Calculated properties

r²SCAN predicts that orthorhombic TiTa (space group Pmmn) (remark: doubtful) has an average Fermi velocity of 3.184 10⁵ m/s.